Calculated properties

Q: What does HSE06 ΔSCF on r2SCAN+rVV10 geometries give for a surface O atom (bonded to Si, and to Hf of the adsorbate; 0.4 Å below the adsorbate-free surface's top heavy atom) beside the adsorbed product of the step O-H* + Hf(OiPr)4 → O-Hf(OiPr)3* + iPrOH on hydroxylated α-cristobalite SiO2(101) (single silanols, 4.9 OH/nm²) (at a coverage of 0.61/nm²) (remark: its lab check passed, but had no case like this; the product may have lower forms)?
A: The BE(O 1s) relative to E_vac of the surface prior to adsorption (single-line experimental calibration) is 536.78 eV and the binding energy offset of the oxygen 1s photoemission peak from the substrate's own peak is -1.17 eV.